Crystal, System, Method, Remark, Initial-state O 1s binding energy relative to the average for oxygen in the defect-free film [eV], Initial-state ΔBE(O 1s) vs. the same atom without the defect [eV]
amorphous Ga-Zn oxide (Ga:Zn = 1:2), "O atom (bonded to 2 Ga and 1 Zn; 3.08 Å from the defect) at an O vacancy holding one H (charge +1; as H on metal; the missing O was bonded to 2 Ga and 1 Zn; nearest metals Ga at 1.7 Å, Zn at 2.9 Å, Ga at 3.0 Å, Zn at 3.4 Å and Zn at 3.4 Å)", r²SCAN, "not checked against measurements; a learned potential made the glass; without the cell's charged background, about 0.2 eV higher per unit of positive charge; with the core hole its sign may differ", 0.25, 0.15
a-InGaZnO4 at a low density of 4.75 g/cm³, "O atom (bonded to 1 In and 2 Ga; 3.95 Å from the defect) at an O vacancy holding two H (charge +2; as one H on metal and a hydroxyl; the missing O was bonded to 2 In and 1 Zn; nearest metals In at 2.0 Å, Zn at 2.5 Å, Zn at 2.8 Å, Zn at 3.7 Å and Ga at 4.0 Å)", r²SCAN, "not checked against measurements; a learned potential made the glass; includes a lasting rearrangement of the glass; without the cell's charged background, about 0.2 eV higher per unit of positive charge; with the core hole its sign may differ", 0.09, 0.32
amorphous 1:3:6 indium-gallium-zinc oxide, "O atom (bonded to 1 In, 1 Ga and 1 Zn; 2.84 Å from the defect) at an O vacancy holding one H (charge -1; as H on metal; the missing O was bonded to 1 Ga and 2 Zn; nearest metals Ga at 1.5 Å, Zn at 1.7 Å, Zn at 1.8 Å, Zn at 2.7 Å and Ga at 3.3 Å)", r²SCAN, "not checked against measurements; a learned potential made the glass; metals trap two of the electrons, and in HSE06 such forms are almost never as stable as charge +1; without the cell's charged background, about 0.2 eV higher per unit of positive charge; with the core hole its sign may differ", -0.21, 0.21
amorphous 3:1:2 indium-gallium-zinc oxide, "O atom (bonded to 1 In and 2 Ga; 2.75 Å from the defect) at an O vacancy holding one H (charge +1; as H on metal; the missing O was bonded to 2 In and 1 Ga; nearest metals Ga at 1.8 Å, In at 2.2 Å, In at 2.4 Å, Ga at 3.4 Å and Zn at 3.5 Å)", r²SCAN, "not checked against measurements; a learned potential made the glass; without the cell's charged background, about 0.2 eV higher per unit of positive charge; with the core hole its sign may differ", 0.61, 0.17
amorphous In-Ga-O with In:Ga = 1:5, "O atom (bonded to 1 In and 2 Ga; 3.16 Å from the defect) at interstitial H (charge -1; as a hydroxyl; nearest metals Ga at 2.4 Å, Ga at 2.4 Å, In at 2.5 Å, In at 2.6 Å and Ga at 3.0 Å)", r²SCAN, "not checked against measurements; a learned potential made the glass; metals trap two of the electrons, and in HSE06 such forms are almost never as stable as charge +1; without the cell's charged background, about 0.2 eV higher per unit of positive charge; with the core hole its sign may differ", -0.44, 0.05
amorphous In-Ga-Zn oxide (In:Ga:Zn = 2:1:3), "O atom (bonded to 3 In and 2 Zn; 3.70 Å from the defect) at interstitial H (charge -1; as a hydroxyl; nearest metals Zn at 2.5 Å, Zn at 2.6 Å, In at 2.7 Å, In at 2.9 Å and Zn at 2.9 Å)", r²SCAN, "not checked against measurements; a learned potential made the glass; it may ionize in a larger cell; metals trap two of the electrons, and in HSE06 such forms are almost never as stable as charge +1; without the cell's charged background, about 0.2 eV higher per unit of positive charge; with the core hole its sign may differ", 0.49, 0.12
amorphous In-Ga-O with In:Ga = 3:1, "O atom (bonded to 3 In; 3.03 Å from the defect) at an O vacancy holding one H (charge +1; as H on metal; the missing O was bonded to 1 In and 2 Ga; nearest metals Ga at 1.8 Å, Ga at 2.2 Å, In at 2.3 Å, In at 3.2 Å and Ga at 3.2 Å)", r²SCAN, "not checked against measurements; a learned potential made the glass; without the cell's charged background, about 0.2 eV higher per unit of positive charge; with the core hole its sign may differ", -0.36, 0.12
amorphous In-Ga-Zn oxide (In:Ga:Zn = 2:2:1), "O atom (bonded to 1 In and 2 Ga; to 1 In, 2 Ga and 1 Zn without the defect; 2.64 Å from the defect) at interstitial H (charge -1; as H on metal; nearest metals Ga at 1.7 Å, Zn at 1.7 Å, In at 3.0 Å, Ga at 3.0 Å and In at 3.2 Å)", r²SCAN, "not checked against measurements; a learned potential made the glass; usually not the lowest form at this charge; includes a lasting rearrangement of the glass; without the cell's charged background, about 0.2 eV higher per unit of positive charge; with the core hole its sign may differ", -0.20, -0.49
amorphous 1:1:4 indium-gallium-zinc oxide, "O atom (neighbours Zn at 1.93 Å (which has 4 O), Zn at 1.95 Å (4 O), Zn at 1.99 Å (4 O), Zn at 2.03 Å (3 O); 2.96 Å from the defect) at an O vacancy (charge 0; the missing O was bonded to 1 In, 1 Ga and 1 Zn; nearest metals In at 1.1 Å, Zn at 1.8 Å, Ga at 2.9 Å, Zn at 3.1 Å and Zn at 3.3 Å)", r²SCAN, not checked against measurements; a learned potential made the glass; with the core hole its sign may differ, 0.26, -0.17
amorphous In-Zn-O with In:Zn = 1:3, "O atom (bonded to 1 In and 3 Zn; 3.99 Å from the defect) at interstitial H (charge -1; as H on metal; nearest metals Zn at 1.7 Å, Zn at 1.7 Å, In at 2.6 Å, Zn at 2.8 Å and Zn at 3.0 Å)", r²SCAN, "not checked against measurements; a learned potential made the glass; usually not the lowest form at this charge; includes a lasting rearrangement of the glass; without the cell's charged background, about 0.2 eV higher per unit of positive charge; with the core hole its sign may differ", 0.07, -0.01
amorphous 3:1:1 indium-gallium-zinc oxide, "O atom (of a hydroxyl; neighbours In at 2.27 Å (which has 6 O), In at 2.28 Å (6 O), In at 2.62 Å (6 O); H at 0.972 Å; 0.97 Å from the defect) at interstitial H (charge +1; as a hydroxyl; nearest metals In at 2.6 Å, In at 2.6 Å, In at 3.0 Å, Ga at 3.2 Å and In at 3.8 Å)", r²SCAN, "not checked against measurements; a learned potential made the glass; without the cell's charged background, about 0.2 eV higher per unit of positive charge; with the core hole its sign may differ", 1.01, 1.39
amorphous In2O3, "O atom (bonded to 3 In; to 4 In without the defect; 3.36 Å from the defect) at an O vacancy (charge 0; the missing O was bonded to 4 In; nearest metals In at 1.8 Å, In at 2.0 Å, In at 2.6 Å, In at 3.0 Å and In at 3.7 Å)", r²SCAN, not checked against measurements; a learned potential made the glass; it may ionize in a larger cell; with the core hole its sign may differ, 0.15, 0.02
amorphous 3:2:1 indium-gallium-zinc oxide, "O atom (of a hydroxyl; neighbours Ga at 1.88 Å (which has 5 O), In at 2.42 Å (5 O); H at 0.972 Å; 0.97 Å from the defect) at interstitial H (charge -1; as a hydroxyl; nearest metals Ga at 2.4 Å, In at 2.8 Å, In at 2.9 Å, In at 3.1 Å and Ga at 3.1 Å)", r²SCAN, "not checked against measurements; a learned potential made the glass; metals trap two of the electrons, and in HSE06 such forms are almost never as stable as charge +1; includes a lasting rearrangement of the glass; without the cell's charged background, about 0.2 eV higher per unit of positive charge; with the core hole its sign may differ", 0.22, 0.82
amorphous 2:3:1 indium-gallium-zinc oxide, "O atom (bonded to 3 Ga; 3.73 Å from the defect) at an O vacancy (charge +2; the missing O was bonded to 1 In and 2 Ga; nearest metals Ga at 2.2 Å, In at 2.3 Å, Ga at 2.4 Å, Ga at 3.4 Å and Zn at 3.5 Å)", r²SCAN, "not checked against measurements; a learned potential made the glass; without the cell's charged background, about 0.2 eV higher per unit of positive charge; with the core hole its sign may differ", -0.74, 0.10
amorphous In-Ga-Zn oxide (In:Ga:Zn = 2:1:1), "O atom (bonded to 2 In and 1 Ga; 2.85 Å from the defect) at an O vacancy holding one H (charge -1; as H on metal; the missing O was bonded to 3 In and 1 Ga; nearest metals In at 1.8 Å, In at 2.4 Å, Ga at 2.6 Å, In at 3.5 Å and In at 3.6 Å)", r²SCAN, "not checked against measurements; a learned potential made the glass; it may ionize in a larger cell; metals trap two of the electrons, and in HSE06 such forms are almost never as stable as charge +1; includes a lasting rearrangement of the glass; without the cell's charged background, about 0.2 eV higher per unit of positive charge; with the core hole its sign may differ", 0.14, 0.13
amorphous In-Zn-O with In:Zn = 5:1, "O atom (bonded to 3 In and 1 Zn; 3.46 Å from the defect) at an O vacancy holding two H (charge +2; as one H on metal and a hydroxyl; the missing O was bonded to 4 In and 1 Zn; nearest metals Zn at 2.0 Å, In at 2.3 Å, In at 2.6 Å, In at 2.7 Å and In at 2.8 Å)", r²SCAN, "not checked against measurements; a learned potential made the glass; without the cell's charged background, about 0.2 eV higher per unit of positive charge; with the core hole its sign may differ", 0.07, 0.19